DFT results

With PBEsol on HSE06 geometries, we obtain for a complex of a Ga dopant on an In site and a Ga dopant on an In site (GaIn–GaIn) in cubic In$_{2}$O$_{3}$ (charge +1, spin 1/2, on the In site with 6 O at a mean 2.18 Å and the In site with 6 O at a mean 2.19 Å, about C1 symmetry, nucleus: In with 6 O at 2.13 to 2.27 Å, 4.78 Å from the atom with the most spin) (remark: the isotropic part lacks core polarization) an indium-115 isotropic HFC constant of -58.7 MHz and a ¹¹⁵In dipolar hyperfine coupling T (A∥ = A$_{iso}$ + 2T) of 2.94 MHz.
Calculations on a complex of a W dopant on an In site and an In-site vacancy (WIn–VIn) in monoclinic InGaZnO$_{4}$ (indium gallium zinc oxide) in P2/m (Ga and Zn ordered in rows, charge -1, spin 1/2, on the In site with 6 O at a mean 2.19 Å and the In site with 6 O at a mean 2.19 Å, about C1 symmetry, nucleus: In with 6 O at 2.09 to 2.25 Å, 3.27 Å from the atom with the most spin) with DD-PBE0 on HSE06 geometries (remark: sensitive to the k-mesh; the isotropic part lacks core polarization) yield an indium-115 isotropic HFC constant of 537 MHz and a ¹¹⁵In dipolar hyperfine coupling T (A∥ = A$_{iso}$ + 2T) of 7.66 MHz.
With DD-PBE0 on HSE06 geometries, we obtain for In on C's site in C in Fd-3m (charge +1, spin 1, about C3v symmetry, nucleus: In with 12 C at 1.88 to 2.59 Å, part of the defect, 1.93 Å from the atom with the most spin) (remark: the isotropic part lacks core polarization) an indium-115 isotropic HFC constant of -348 MHz and a ¹¹⁵In dipolar hyperfine coupling T (A∥ = A$_{iso}$ + 2T) of -75.5 MHz.
Calculations on F on O's site next to In on Sn's site in rutile SnO2 in P42/mnm (charge +1, spin 1/2, about Cs symmetry, nucleus: In with 5 O at 2.06 to 2.29 Å and 1 F at 2.32 Å, part of the defect, 2.29 Å from the atom with the most spin) with DFT-HSE06 (remark: the isotropic part lacks core polarization) yield an indium-115 isotropic HFC constant of -51.6 MHz and a ¹¹⁵In dipolar hyperfine coupling T (A∥ = A$_{iso}$ + 2T) of -1.94 MHz.
With DD-PBE0 on HSE06 geometries, we obtain for a complex of a Mg dopant on an In site and a P-site vacancy (MgIn–VP) in zinc blende InP (charge +1, spin 1/2, about C3v symmetry, nucleus: In with 3 P at 2.52 Å, with the most spin, mean of 3 alike) (remark: this charge is never the stable one; the isotropic part lacks core polarization) an indium-115 isotropic HFC constant of 197 MHz and a ¹¹⁵In dipolar hyperfine coupling T (A∥ = A$_{iso}$ + 2T) of 49.5 MHz.
Calculations on an In dopant on a Zr site (InZr) in baddeleyite (ZrO$_{2}$) (charge +1, spin 1, about C1 symmetry, nucleus: In with 6 O at 2.08 to 2.34 Å, part of the defect, 2.21 Å from the atom with the most spin) with DD-PBE0 on HSE06 geometries (remark: a lower, rearranged state exists; the isotropic part lacks core polarization) yield an indium-115 isotropic HFC constant of -99.9 MHz and a ¹¹⁵In dipolar hyperfine coupling T (A∥ = A$_{iso}$ + 2T) of 1.50 MHz.
Calculations on In on Ga's site next to a vacancy of Ga in wurtzite GaN in P63mc (charge -2, spin 1/2, about Cs symmetry, nucleus: In with 4 N at 2.07 to 2.17 Å, part of the defect, 2.07 Å from the atom with the most spin) with DFT-HSE06 (remark: the isotropic part lacks core polarization) yield an indium-115 isotropic HFC constant of -162 MHz and a ¹¹⁵In dipolar hyperfine coupling T (A∥ = A$_{iso}$ + 2T) of -3.31 MHz.
With PBEsol on HSE06 geometries, we obtain for Fe on Ga's site next to In on Ga's site in beta-Ga2O3 in C2/m (charge 0, spin 5/2, on the Ga site with 6 O at a mean 2.00 Å and the Ga site with 6 O at a mean 2.00 Å, about C1 symmetry, nucleus: In with 6 O at 2.08 to 2.19 Å, part of the defect, 3.1 Å from the atom with the most spin) (remark: the isotropic part lacks core polarization) an indium-115 isotropic HFC constant of 13.2 MHz and a ¹¹⁵In dipolar hyperfine coupling T (A∥ = A$_{iso}$ + 2T) of 0.73 MHz.
Calculations on In on Si's site next to interstitial Ni in diamond cubic Si in Fd-3m (charge 0, spin 1/2, about Cs symmetry, nucleus: In with 4 Si at 2.48 to 2.68 Å and 1 Ni at 2.53 Å, part of the defect, 2.53 Å from the atom with the most spin) with DFT-HSE06 (remark: the isotropic part lacks core polarization) yield an indium-115 isotropic HFC constant of -4.42 MHz and a ¹¹⁵In dipolar hyperfine coupling T (A∥ = A$_{iso}$ + 2T) of 59.6 MHz.